Simulation summary

hydroxylated (-111) face of monoclinic-phase HfO2 bearing 2.3 terminal and 2.3 bridging OH groups per square nanometer, surface O atom (bonded to 2 H and Hf; donating an H bond to O; 0.4 Å above the adsorbate-free surface's top heavy atom) beside reacted EtCOOH (split into C3H5O2 (on Hf) and H (on O)), coverage 0.76 × 10¹⁴ cm⁻² by r²SCAN+rVV10 (remark: other products may be lower) -> min. O-H bond distance 0.97 angstrom, largest bonded O–H distance 1.01 angstrom, bond length d(O-Hf) 2.28 angstrom, H···O distance as donor D in D–H···O 1.65 angstrom